DFT results

Sc<sub>4</sub>Ir<sub>3</sub> intermetallic (space group R-3m), +1% axial strain in the [11-20] direction | DFT-PBEsol | density of states within about 0.2 eV of the Fermi level 0.578 states/eV per atom | energy relative to the unstrained cell 0.792 meV/atom | uniaxial stress, positive in tension 1.359 GPa